DFT results

With r2SCAN, we obtain for YCoSi (Pnma) an enthalpy of formation of -0.7 eV/atom. Calculations on B6P (R-3m) with r2SCAN+rVV10 yield an enthalpy of formation of -0.3 eV/atom. In the lab, B6P (R-3m) shows a formation enthalpy of -129.7 kJ/mol (298 K, from white phosphorus; uncertainty up to 25 kcal/mol; assumed Debye temperature used, vapour equilibrium).